First-principles data

Compound	Symmetry	System	Method	me* [m0]
γ-Cl2Pd	-	free-standing 2D crystal, 1-layer	rev-vdW-DF2	0.85
Zn5SSe2Te2	Cm	-	SOGGA	0.09
FLaO4Te	C2/m, No. 12	-	r2SCAN+D3(BJ)-ATM	0.90
STeW	Imm2, No. 44	-	HSE06+D3(BJ)	0.46